First-principles data

Formula & Method & E$_{rel}$ (start = 0) [eV] \\
\hline
Si: silicon with 3 N added, in charge state −1, structure 688e44 & PBEsol & -3.88 \\